Simulation summary

With optB88-vdW//rev-vdW-DF2, we obtain for CH₃CHOH/Ir(111) precovered with hfac at a density of 1.9 nm⁻² (1.61 nm² cell, hfac: hexafluoroacetylacetonate) (remark: the same calculation in rev-vdW-DF2 missed its lab check on clean surfaces; the clean surface's cell may differ in width) a change in adsorption energy from the clean surface (positive if weaker) of -0.05 eV. Calculations on the (Ta(Zr)–Si(Zr)) defect complex in m-zirconia (lowest-energy configuration for each charge state) with HSE06 (remark: not checked against measurements) yield a change in formation energy at a hydrostatic volume change of -1.5% (charge -1, Fermi level at the valence band top) of 71 meV, a change in formation energy at a hydrostatic volume change of +1.5% (charge -1, Fermi level at the valence band top) of -49 meV, a change in formation energy at -2% biaxial strain in the (001) plane (charge -1, Fermi level at the valence band top) of -142 meV, a change in formation energy at +2% biaxial strain in the (001) plane (charge -1, Fermi level at the valence band top) of -31 meV, a change in formation energy at -1% strain under uniaxial stress along [100] (charge -1, Fermi level at the valence band top) of 100 meV and a change in formation energy at +1% strain under uniaxial stress along [100] (charge -1, Fermi level at the valence band top) of -99 meV. Calculations on the gas-phase ion-pair formation e⁻ + BMe2(acac) → BMe(acac)⁺ + CH3⁻ + e⁻ (acac: acetylacetonato) with PBE0-D3(BJ)//ωB97X-D3(BJ) (remark: not checked against measurements) yield a thermochemical threshold energy at 0 K of 8.07 eV. With r2SCAN+rVV10, we obtain for polar orthorhombic (Pca21) ZrO2 with Y on 12.5% of the cation sites and compensating vacancies on 3.12% of the O sites ((001) film at -2% biaxial strain, one quasi-random Zr28Y4O62 cell) (remark: a more distorted form of the stress-free polar phase is lower) a mean Born effective charge of Y of 4.01 e, a mean Born effective charge of Zr of 5.30 e and a mean Born effective charge of O of -2.65 e. Calculations on cubic NbN (niobium nitride) (Fm-3m) (tensile loading in the [210] direction, uniaxial stress state) with RPBE (remark: not checked against measurements; in r2SCAN the structure is unstable, or nearly so, even before it's strained; earlier instabilities weren't tested) yield an engineering tensile strain at the peak stress of 6.6 %. Calculations on As on O's site in wurtzite ZnO (P63mc) (net spin 1 μB at charge +2 and 2 μB at charge +1, in a metastable form at charge +2) with DD-r2SCAN + one-dimensional multiphonon theory with HSE06 coupling (remark: one charge is never the lowest (negative U); a lower electronic state was found; such values missed their lab check badly, and real capture can be far faster) yield a direct multiphonon capture cross-section at 300 K (hole capture at charge +1) of 4.8e-18 cm². Calculations on a Zn atom (bonded to 4 O at 1.91 to 1.99 Å) in amorphous GaZnO_x (Ga/Zn = 1/5) (undefected host, quenched structure no. 7) with HSE06 on r2SCAN geometries (remark: such values missed their lab check; a learned potential made the glass) yield a quadrupole coupling C_Q of ⁶⁷Zn of 15.7 MHz. With r2SCAN+rVV10 on rescaled r2SCAN geometries, we obtain for the bound C–vacancy pair, with the vacancy on the Ni site, in orthorhombic NiSi (nickel monosilicide) (Pnma) (C coordination: 4 Si + 1 Ni) (remark: not checked against measurements) a binding energy of interstitial C to the vacancy (positive if they attract, without zero-point energy) of 1.90 eV and a binding energy of interstitial C to the vacancy (positive if they attract, with zero-point energy from r2SCAN) of 1.91 eV. With harmonic transition-state theory on r2SCAN+rVV10//rev-vdW-DF2, we obtain for the reaction SiHCl3* → SiHCl2* + Cl* on Si-terminated NiSi2(111) precovered with 8.7 Cl per nm² (1.15 nm² cell) (remark: the same calculation in rev-vdW-DF2 missed its lab check on clean surfaces' barriers; the surface itself rearranges; the barrier may be too high, as the path starts above the reactants' lowest state; the layer rearranges into a higher form than its reference, and a lower one may exist) a log10 of the forward rate constant in s⁻¹ (200 °C) of -22.1, a log10 of the forward rate constant in s⁻¹ (300 °C) of -16.2 and a log10 of the forward rate constant in s⁻¹ (400 °C) of -12.1. Calculations on a 3-atom Mn cluster on monolayer MoSe2 (lowest flat-lying form) with r2SCAN+rVV10 yield a shortest Mn-Mn distance within the cluster of 2.84 Å, a shortest distance to a surface Se atom of 2.59 Å, a net Bader charge on the cluster of 1.30 e, a net Hirshfeld spin moment on the cluster of 14.1 μB and an adhesion energy against the free cluster frozen in this shape (positive if bound) of 2.44 eV. With RPBE//r2SCAN+rVV10, we obtain for the reaction H2O(g) → OH* + H* (dissociative adsorption) at two atoms of one trimer (bare As and bare As) on clean InAs(111)B-2×2 (1.92 nm² cell) (remark: not checked against measurements) an adsorption energy before reaction (negative if bound) of 0.10 eV and a reaction energy (from the separated reactants to the product) of 0.82 eV. With r2SCAN, we obtain for an O atom (bonded to 3 Ga; 3.45 Å from the defect) at an O vacancy (charge 0; the missing O was bonded to 3 In and 1 Ga; nearest metals Ga at 1.8 Å, In at 2.0 Å, In at 2.0 Å, In at 2.8 Å and In at 3.6 Å) in amorphous In-Ga oxide (In:Ga = 1:2) (remark: not checked against measurements; a learned potential made the glass; with the core hole its sign may differ) an initial-state O 1s binding-energy shift (relative to its element's mean in the defect-free film) of 0.76 eV and an initial-state O 1s binding-energy shift (relative to the same atom without the defect) of -0.06 eV.